DFT results

## Ta₆W₅Mo (space group Immm, #71), (0 1 0) surface, 13.6 Å film
DFT-PBEsol results
surface energy γ: 3.14 J m-2

## ordered Mg₀.₄Cd₀.₆S (space group Imm2, #44), Cd_{Mg}⁰ center, 30-atom cell
HISS results
computed max. energy gap near EF: 3.140 eV
computed energy gap between occupied and unoccupied states: 3.140 eV

## orthorhombic HgO, As_{Hg} center, 1 in 16
r2SCAN+rVV10 results
lattice parameter along the a axis: 6.854 Å
unit-cell parameter c: 3.462 Å
mean distance between the dopant and its 2 nearest neighbours: 1.798 Å
lattice volume change on a per-atom basis: -2.324 %

## Ca2Au3Sn2 (space group C2/m), neutral Ca-on-Sn antisite (13-fold site), 42-atom cell, from the pure elements
DFT-r2SCAN results
formation energy: -0.56 eV